Simulation summary

[r2SCAN+D3(BJ)] Pt4 S3 Se7 Sn1 [P3m1], -2.25% isotropic strain within the (0001) plane: energy relative to the unstrained cell = 12.41 meV/atom, mean in-plane stress, positive in tension = -4.184 GPa
[GGA-PBEsol] disilver carbonate [P21/m], +1.5% [100] uniaxial strain, lateral dimensions fixed: energy relative to the unstrained cell = 0.219 meV/atom, uniaxial stress, positive in tension = 0.827 GPa
[PET-OMAD-S (machine-learned potential)] L12 Pt3Ag [Pm-3m], +1% uniaxial strain along [110], other dimensions held: energy relative to the unstrained cell = 1.482 meV/atom, uniaxial stress, positive in tension = 3.073 GPa
[SevenNet-0 (machine-learned potential)] Co5 Ni1 [Cmmm], uniaxial strain ∥ [100]: +0.8%: energy relative to the unstrained cell = 0.228 meV/atom, uniaxial stress, positive in tension = 0.835 GPa
[PET-MAD-S 1.6+D3(BJ) (machine-learned potential)] 3R-tungsten(IV) sulfide [R3m], +4.5% [1-100]/[11-20] shear strain: energy relative to the unstrained cell = 10.61 meV/atom, shear stress = 4.277 GPa
[PET-MAD-S 1.6 (machine-learned potential)] Ti2V2C3 [C2/m], -1.5% biaxial strain in the (001) plane: energy relative to the unstrained cell = 6.004 meV/atom, mean in-plane stress, positive in tension = -6.303 GPa
[r2SCAN+D3(BJ)] Ge1 In1 Te3 [R-3], -4.5% isotropic strain within the (0001) plane: energy relative to the unstrained cell = 43.54 meV/atom, mean in-plane stress, positive in tension = -5.184 GPa
[AM05] Ag3 Al2 Sr1 [P6/mmm], +3% [0001] uniaxial strain, lateral dimensions fixed (remark: doubtful): energy relative to the unstrained cell = 7.487 meV/atom
[LDA] As2 Ga3 N1 [I-4m2], -0.8% isotropic strain within the (001) plane: energy relative to the unstrained cell = 1.172 meV/atom, mean in-plane stress, positive in tension = -1.252 GPa
[GFN1-xTB (tight binding)] L12 trinickel silicide, +2.4% [110]/[001] shear strain: energy relative to the unstrained cell = 0.457 meV/atom, shear stress = 0.444 GPa
[r2SCAN+rVV10] O8 Pb3 Sb2 [C2/m], +3% biaxial strain in (001), no Poisson relaxation: energy relative to the unstrained cell = 10.74 meV/atom, mean in-plane stress, positive in tension = 3.646 GPa
[SevenNet-l3i5 (machine-learned potential)] Mg3 Ni4 V1 [R-3m], uniaxial strain ∥ [11-20]: -1.6%: energy relative to the unstrained cell = 1.078 meV/atom, uniaxial stress, positive in tension = -1.549 GPa
[r²SCAN] Ca1 Ge2 O7 Ti1 [C2], +1% isotropic strain within the (001) plane: energy relative to the unstrained cell = 1.297 meV/atom, mean in-plane stress, positive in tension = 1.891 GPa
[PET-OMat-S (machine-learned potential)] Co3 Mo1 Si4 [R3], +0.5% isotropic strain within the (0001) plane: energy relative to the unstrained cell = 0.513 meV/atom, mean in-plane stress, positive in tension = 1.364 GPa
[r²SCAN] Ca1 O10 Sr1 Ti4 [P1], -2% isotropic strain within the (100) plane: energy relative to the unstrained cell = 7.037 meV/atom, mean in-plane stress, positive in tension = -4.214 GPa
[vdW-DF-cx] aluminum orthoniobate [P21212], +0.5% isotropic strain within the (100) plane: energy relative to the unstrained cell = 0.537 meV/atom, mean in-plane stress, positive in tension = 1.671 GPa
[r2SCAN+D3(BJ)] corrosive sublimate [Pnma], +4.5% isotropic strain within the (100) plane: energy relative to the unstrained cell = 7.395 meV/atom, mean in-plane stress, positive in tension = 0.993 GPa
[PET-MAD-S 1.6+D3(BJ) (machine-learned potential)] Ge1 Si5 Sn6 [P3m1], -1.5% isotropic strain within the (11-20) plane: energy relative to the unstrained cell = 4.333 meV/atom, mean in-plane stress, positive in tension = -1.716 GPa
[SevenNet-l3i5+D3(BJ) (machine-learned potential)] cubic perovskite barium zirconium oxide, -3% isotropic strain within the (110) plane: energy relative to the unstrained cell = 27.30 meV/atom, mean in-plane stress, positive in tension = -10.08 GPa
[GFN1-xTB (tight binding)] Cd1 Pb3 Se1 Te3 [Cm], +2% isotropic strain within the (001) plane: energy relative to the unstrained cell = 7.048 meV/atom, mean in-plane stress, positive in tension = 1.943 GPa
[vdW-DF2] Au4 Br8 Li3 Na1 [R-3m], +1.2% isotropic strain within the (0001) plane: energy relative to the unstrained cell = 0.785 meV/atom, mean in-plane stress, positive in tension = 0.324 GPa
[r²SCAN] Cl5 Rb2 Sb1 Se1 [I4mm], +1.12% [110]/[001] shear strain: energy relative to the unstrained cell = 0.100 meV/atom, shear stress = 0.097 GPa
[rigid-ion Morse (force field)] Ba1 Cu2 O2 [I41/amd], uniaxial strain ∥ [001]: +2% (remark: doubtful: it relaxed to a cell whose proportions differ from the given one's by over 8%): energy relative to the unstrained cell = 2.189 meV/atom, uniaxial stress, positive in tension = 2.139 GPa
[SevenNet-0 (machine-learned potential)] HfRhP [Pnma], +3% biaxial strain in the (001) plane, other dimensions held: energy relative to the unstrained cell = 28.20 meV/atom, mean in-plane stress, positive in tension = 9.126 GPa
[MACE-MPA-0 (machine-learned potential)] Ag4 Co3 Ir1 Te8 [R-3m], -3% isotropic strain within the (0001) plane: energy relative to the unstrained cell = 14.59 meV/atom, mean in-plane stress, positive in tension = -3.059 GPa
[PET-MAD-S 1.6 (machine-learned potential)] Hf1 Ni3 P4 Pd1 Ti2 [Pm], +2% isotropic strain within the (001) plane: energy relative to the unstrained cell = 9.191 meV/atom, mean in-plane stress, positive in tension = 5.028 GPa
[MACE-MPA-0 (machine-learned potential)] Al1 In1 Se6 Zn3 [R3], -1.5% isotropic strain within the (0001) plane: energy relative to the unstrained cell = 3.459 meV/atom, mean in-plane stress, positive in tension = -1.469 GPa
[PET-OMAD-S (machine-learned potential)] AgAuZnSiS4 [I-4], +2% biaxial strain in the (001) plane: energy relative to the unstrained cell = 3.399 meV/atom, mean in-plane stress, positive in tension = 1.308 GPa
[GGA-PBEsol] As2 Ga4 In3 P5 [R3m], +3% isotropic strain within the (0001) plane: energy relative to the unstrained cell = 17.82 meV/atom, mean in-plane stress, positive in tension = 4.010 GPa
[GFN1-xTB (tight binding)] Al1 Pd7 [I4/mmm], +0.8% isotropic strain within the (001) plane: energy relative to the unstrained cell = 0.805 meV/atom, mean in-plane stress, positive in tension = 0.544 GPa
[CHGNet 0.3.0 (machine-learned potential)] Cd2 Ge3 O8 [C2/m], uniaxial strain ∥ [100]: +1.2%: energy relative to the unstrained cell = 0.608 meV/atom, uniaxial stress, positive in tension = 1.366 GPa
[SOGGA11] Ge4 Se5 Sn1 [Immm], uniaxial strain ∥ [001]: +1%: energy relative to the unstrained cell = 0.508 meV/atom, uniaxial stress, positive in tension = 0.692 GPa